Computed values

formula & symmetry & system & functional & remark & result \\
\hline
amorphous In-Ga-Zn oxide (In:Ga:Zn = 3:1:1) & - & O atom (bonded to 3 In and 1 Ga; 2.58 Å from the defect) at an O vacancy with one H 3.6 Å away (charge -1; as H on metal; the missing O was bonded to 3 In; the metals nearest to the vacant site are Ga at 1.7 Å, In at 1.7 Å, In at 2.3 Å, In at 3.1 Å and In at 3.1 Å) & LAK on r²SCAN geometries & such values missed their lab check; a learned potential made the glass; it may ionize in a larger cell; metals trap two of the electrons, and in HSE06 such forms are almost never as stable as charge +1 & C_Q(¹⁷O) 3.56 MHz \\
ZnO (space group P63mc) doped with 2.6×10²¹ cm⁻³ As (6.25% of the Zn sublattice) & - & dopants neutral and periodically arranged, cell fixed at undoped r2SCAN, Wyckoff site symmetry m, no SOC & LAK on r²SCAN geometries & the same calculation in HSE06 missed its lab check & calculated bandgap shift of the undoped host with the same number of added electrons and a uniform compensating background -0.026 eV; blue shift of the absorption edge of the undoped host at the same electron concentration in jellium 1.948 eV; optical effective mass m*$_{opt}$ of the dopant-free host with as many extra electrons and a uniform neutralizing background 0.579 m_e; unscreened plasma frequency of the undoped host with the same number of electrons in a jellium background 2.51 eV \\
a-InGaZnO (In:Ga:Zn = 3:1:2) & - & O atom (bonded to 2 In and 1 Zn; 2.72 Å from the defect) at an O vacancy holding two H (charge 0; as two H on metals; the missing O was bonded to 2 In, 1 Ga and 1 Zn; nearest metals In at 2.0 Å, In at 2.2 Å, Ga at 2.3 Å, Zn at 2.8 Å and Ga at 3.3 Å) & LAK on r²SCAN geometries & such values missed their lab check; a learned potential made the glass; includes a lasting rearrangement of the glass & C_Q(¹⁷O) 4.28 MHz \\
hydrolytic Si-O bond cleavage in SiH$_{2}$(SiH$_{3}$)-OH, representing silicon, by water in water & - & associative reaction in pure water with 3 more waters included explicitly & ωB97M-V/C-PCM//B3LYP-D4 & this method missed its lab check & reactant-complex free energy at 25 °C, referenced to the free reactants 17.4 kJ mol⁻¹; ΔG of the adduct intermediate with respect to the separate reactants at 25 °C 103.7 kJ mol⁻¹; ΔG$_{PC}$ relative to isolated reactants (T = 25 °C) 16.4 kJ mol⁻¹ \\
6.25 cat% Al-doped polar orthorhombic ZrO$_{2}$ (Pca21) with charge-compensating vacancies on 1.56% of the oxygen sites and dopants sequentially filling neighboring cation layers perpendicular to the c axis & - & unstressed Zr$_{30}$Al$_{2}$O$_{63}$ supercell, single-domain, long axis labelled 1, positive 3 along the polarization relative to the fluorite parent phase & r2SCAN meta-GGA & not checked against measurements & elastic stiffness constant C$_{44}$ 71 GPa; elastic stiffness constant C$_{55}$ 57 GPa; elastic stiffness constant C$_{66}$ 104 GPa \\
Si & Fd-3m & interstitial Ta at the 90° Shockley partial, Burgers vector 1/6⟨112⟩, line along ⟨110⟩, glide plane (111), core structure: glide set, with the single-period reconstruction, one defect per 15.4 Å of line & HSE06 on r²SCAN geometries & the same calculation in r2SCAN missed its lab check; the clean core has a lower form, which was corrected for & dislocation binding energy for a Fermi level 0.1 eV above the valence band maximum, positive if attractive 0.73 eV; dislocation binding energy for a Fermi level 0.98 eV above the valence band maximum, positive if attractive 1.01 eV \\
diffusion of the interstitial F along the (101) twin boundary in MnP-type NiSi & - & - & RPBE & not checked against measurements; some host atoms leave their sites in the lowest form & segregation energy referenced to the identical defect in bulk NiSi (negative values favor segregation) -2.23 eV \\
rutile GeO2 & P42/mnm & Hg on Ge's site, charge +1, spin 1/2, about D2h symmetry, nucleus: Ge with 6 O at 1.83 to 1.91 Å, 3.5 Å from the atom with the most spin, mean of 4 alike & DD-PBE0 on HSE06 geometries & - & ⁷³Ge quadrupolar coupling constant 26.4 MHz; net spin within the atom's Voronoi cell 0.000 electrons \\
GaP (F-43m) at a substitutional Be doping level of 3.9×10²⁰ cm⁻³ (Ga-site dopant fraction x = 1.56%) & - & periodically repeated neutral dopants, lattice constants fixed at the undoped r2SCAN values, no SOC & TASK on r²SCAN geometries & not checked against measurements & Fermi level depth below the valence band maximum (undoped host, rigid-band approximation, same hole concentration) 0.145 eV; Fermi-level density of states N(E$_{F}$) for the same number of holes in rigid host bands 4e+21 per eV per cm³ \\
regular Hf-O bond near the o-Hf$_{0.5}$Zr$_{0.5}$O$_{2}$(100)/a-SiO$_{2}$ interface & - & 0.2 Å into the orthorhombic Hf0.5Zr0.5O2 from interface 1, total charge 0, reaction: among the atoms of Hf-O + HF, a step that breaks Zr-O, Hf-O, Hf-O, Hf-O, Si-O and F-H and forms Zr-O, Hf-O, Hf-O, Si-F and O-H & r2SCAN meta-GGA & one path at one site in one model; a more direct path may be much lower; an end point may not be fully relaxed; not checked against measurements & transition-state energy, E$_{TS}$, with the bare neutral site and HF in the gas phase as the energy zero 1.02 eV \\
amorphous gallium-zinc oxide (1:2 Ga:Zn) & - & Ga atom (neighbours O at 1.86, 1.88, 1.89, 1.94 and 2.14 Å; nearest metal Zn at 2.94 Å; 4.63 Å from the defect) at an O vacancy holding one H (charge 0; as H on metal; the missing O was bonded to 3 Ga; nearest metals Ga at 1.7 Å, Ga at 1.9 Å, Ga at 2.3 Å, Zn at 3.4 Å and Zn at 3.7 Å) & HSE06 on r²SCAN geometries & not checked against measurements; a learned potential made the glass; it may ionize in a larger cell; this method's Ga and In couplings were 30 to 70% too small in two measured radicals; the isotropic part lacks core polarization; this form is never the stable one in HSE06 & isotropic average Tr(A)/3 of the ⁶⁹Ga hyperfine tensor 144 MHz; smallest-magnitude ⁶⁹Ga A-tensor principal value 140 MHz; ⁶⁹Ga hyperfine principal value (intermediate in magnitude) 140 MHz; principal value of A(⁶⁹Ga) with the largest magnitude 152 MHz \\
CH$_{2}$F$_{2}$/m-HfO$_{2}$($\bar{1}$11) (clean surface) & - & molecular adsorbate, areal density 0.76 nm⁻² & r²SCAN+rVV10 & - & adsorbate charge state from Bader charge analysis (net charge, electron gain negative) -0.02 e; change in vacuum level on adsorption -0.57 eV \\
V_O defect in amorphous In-Ga oxide, In/Ga = 3/1 & - & S6 (180-atom structural model) & HSE06 + transition-state theory with r²SCAN prefactors & a learned potential made the glass; not checked against measurements; corrected for the glass's own relaxation & base-10 logarithm of the defect diffusivity in cm²/s at 200 °C, Fermi energy at the conduction band edge, with trapping at charge 0 -14.1 \\
subsurface N interstitial in Ti$_{5}$Si$_{3}$(0001) (Si/Ti termination) & - & most favorable subsurface site in the 2.15–4.3 Å depth range for the most weakly adsorbed atom at a coverage of 10.4 N atoms per nm² (5 per supercell), the rest left on the surface & r²SCAN+rVV10 on rescaled rev-vdW-DF2 geometries & the same calculation in rev-vdW-DF2 missed its lab check on pure metals; the slab may have a lower magnetic state; metastable, as a structure with one of the layer's atoms under the surface lies lower; reference state: metastable, as a structure with one of the layer's atoms under the surface lies lower & energy relative to adsorbed N -3.37 eV \\
OH* → H* + O* on Co/Si-terminated CoSi$_{2}$(110) & - & - & optB88-vdW//rev-vdW-DF2 & not checked against measurements & energy of reaction with all species adsorbed separately -0.60 eV \\
pristine RuAl(110) & - & ordered monolayer of the alcohol C18H38O (R-OH → RO* + ½ H2, R = octadecyl), Γ = 3.99 molecules nm⁻², 1/cell & r²SCAN+rVV10 on rev-vdW-DF2 geometries & this kind of calculation missed its lab check; r2SCAN+rVV10's magnetism here may be an artefact; such changes were mostly too negative & work function change upon coating -2.00 eV \\
titanium monosilicide & #62 & Ga diffusion by exchange with a vacancy, substituting for Si, with an Si vacancy partner, cell setting b < c < a & PBEsol on r²SCAN geometries & the same calculation in r2SCAN missed its lab check & diffusion activation energy at constant vacancy concentration 2.91 eV \\
a 2-atom Sn cluster on monolayer 1T-PtSe2 & - & unreacted with the surface & r²SCAN+rVV10 & this method missed its lab check & energy change on going from the flat-lying to the heaped or upright form 0.86 eV \\
α-aluminum(III) oxide & #167 & (Si$_{Al}$–Zr$_{Al}$) defect complex, charge +1, spin 1/2, about C1 symmetry, nucleus: Si with 6 O at 1.69 to 1.91 Å, part of the defect, 3.31 Å from the atom with the most spin & DD-PBE0 on HSE06 geometries & this charge is never the stable one; the isotropic part lacks core polarization & ²⁹Si a$_{iso}$ -64.6 MHz; A$_{dip}$(²⁹Si) (A∥ = A$_{iso}$ + 2A_dip) -1.78 MHz \\
dissociation of adsorbed H$_{2}$ into 2 adsorbed H on Si-terminated tetragonal WSi$_{2}$(112) precovered with N at 9.6 atoms/nm² & - & surface cell area 1.24 nm² & RPBE//rev-vdW-DF2 & the layer has a lower arrangement that the search missed; the surface itself rearranges; counts from the reactant's rearranged layer; the top may be too high, as its layer is in a higher form than the reactant's; may include a further rebuilding of the surface & transition-state energy referenced to the vapor-phase reactant 1.60 eV; change in apparent activation energy relative to the clean surface, both measured from the gas phase 0.85 eV \\
amorphous gallium-zinc oxide (1:1 Ga:Zn) & - & Zn atom (bonded to 5 O at 1.96 to 2.21 Å), defect-free, melt-quenched sample 8 & HSE06 on r²SCAN geometries & such values missed their lab check; a learned potential made the glass & nuclear quadrupole coupling constant C_Q of ⁶⁷Zn -24.5 MHz \\
h-boron nitride & #194 & (Mg$_{B}$–Vac$_{B}$) defect complex, at the measured lattice, charge -2, atom: Mg with 4 N at 1.89 to 2.47 Å, part of the defect & HSE06 ΔSCF on r²SCAN geometries & such values missed their lab check, which had only other elements; the frozen core may make Mg's shifts 10 to 20% too large & ΔE$_{B}$(Mg 2p) relative to Mg_B (q = -1) 0.06 eV \\
amorphous In-Ga-Zn oxide (In:Ga:Zn = 4:2:3) & - & O atom (bonded to 1 Ga and 2 Zn; 2.89 Å from the defect) at an O vacancy (charge 0; the missing O was bonded to 2 In and 1 Zn; nearest metals In at 1.8 Å, Zn at 2.0 Å, In at 2.1 Å, In at 3.5 Å and Ga at 3.5 Å) & LAK on r²SCAN geometries & such values missed their lab check; a learned potential made the glass; the sign means little, as η is near 1 & C_Q(¹⁷O) 3.53 MHz \\
V_As–F pair near the Al$_{2}$O$_{3}$/In$_{0.5}$Ga$_{0.5}$As(001) heterointerface, cation-terminated substrate & - & 2.0 Å beneath interface 1 in In$_{0.5}$Ga$_{0.5}$As, upper cation-terminated (001) In$_{0.5}$Ga$_{0.5}$As–Al$_{2}$O$_{3}$ interface & HISS & one site in one model; not checked against measurements & binding energy of F relative to a free F atom (positive if bound), charge state +2 before and after binding 5.58 eV \\
cobalt metal & #225 & interstitial C paired with interstitial H, 108-site cell, pair separation 4.98 Å, no common host neighbours, C with 6 and H with 6 Co neighbours & r2SCAN meta-GGA & not checked against measurements; r2SCAN overstates cobalt's moment & E$_{b}$ (positive if bound) 0.003 eV \\
0.25 ML O(hcp)/Ru(0001)-(2×2) & - & C atom (bonded to 3 H and C; one of 3 alike) of intact adsorbed (3-aminopropyl)triethoxysilane, adsorbate coverage of 0.57 per nm² & r²SCAN+rVV10 & - & C–H bond length 1.09 Å; C–C bond length 1.51 Å; vertical distance above the highest heavy atom of the adsorbate-free surface 5.0 Å \\
OsAl & Pm-3m & free-standing 0.57 nm diameter [111] nanowire, 10 atoms per repeat, as Al5Os5 & r2SCAN meta-GGA & partly reconstructed from the ideal cut; magnetic here, unlike the bulk, perhaps spuriously & mean bond-length relaxation (d$_{relaxed}$ − d$_{ideal}$)/d$_{ideal}$ from the ideal cut 0.9 %; maximum internuclear distance across the wire 4.8 Å \\
Cl/Si$_{0.5}$Ge$_{0.5}$(100)-(2×1) at a coverage of one Cl on each dimer atom & - & etch step Cl2(g) → Cl (held as an anion, near the surface but with no covalent bond to it) + Cl (on a further Ge and a further Si), with the surface's Ge-Si parted (the first reaction of Cl2 near the Si-Ge back bond of (*Ge)2(*GeCl)SiCl), near the site: one Ge that starts bonded to Si at 2.38, Ge at 2.44, Ge at 2.44 and Ge at 2.45 Å, 1.22 nm² cell & transition-state theory on HSE06-D3(BJ)//r²SCAN+rVV10 & r2SCAN+rVV10 missed its lab check on barriers; another bond may react more easily; one random arrangement of the alloy & log₁₀[r(1 Torr, 25 °C)/s⁻¹] for reaction from the gas phase (r per free site) -6.6; log₁₀[r(1 Torr, 250 °C)/s⁻¹] for reaction from the gas phase (r per free site) -2.7; log₁₀[r(1 Torr, 600 °C)/s⁻¹] for reaction from the gas phase (r per free site) -0.6; decadic logarithm of the barrier-crossing rate constant in s⁻¹ from the adsorbed state at 25 °C 0.0; decadic logarithm of the barrier-crossing rate constant in s⁻¹ from the adsorbed state at 250 °C 5.0 \\
bare Al(111) surface & - & ordered monolayer of the phosphonic acid C7H9O3P (R-PO(OH)2 → RPO3H* + ½ H2, R = benzyl) & BEEF-vdW on rev-vdW-DF2 geometries & this kind of calculation missed its lab check & packing density with the lowest energy per molecule among 3.63, 4.15 and 4.84 3.63 molecules/nm² \\
molybdenum & #229 & Be diffusion by exchange with a vacancy, substituting for Mo, as a complex with a vacant Mo site & RPBE on r²SCAN geometries & not checked against measurements & E$_{m}$ (3D) 1.11 eV; maximum saddle-point energy of the dopant-moving jumps, with the lowest dopant–vacancy pair as zero 0.41 eV; impurity–vacancy binding energy (positive if attractive) -0.05 eV \\
amorphous In-Zn oxide (In:Zn = 1:2) & - & Zn atom (bonded to 4 O; 2.69 Å from the defect) at an O vacancy with one H 2.5 Å away (charge -1; as H on metal; the missing O was bonded to 1 In and 3 Zn; the metals nearest to the vacant site are In at 1.6 Å, Zn at 1.8 Å, Zn at 1.8 Å, Zn at 2.1 Å and In at 3.4 Å) & HSE06 on r²SCAN geometries & such values missed their lab check; a learned potential made the glass; it may ionize in a larger cell; metals trap two of the electrons, and in HSE06 such forms are almost never as stable as charge +1 & nuclear quadrupole coupling constant C_Q of ⁶⁷Zn -14.1 MHz \\
the gas-phase dissociative ionization e⁻ + MgCp(OSiMe3) → MgCp + OSiMe3⁺ (rearranged) + 2 e⁻ & - & - & PBE0-D3(BJ)//ωB97X-D3(BJ) & not checked against measurements & thermodynamic threshold energy at 0 K 10.78 eV \\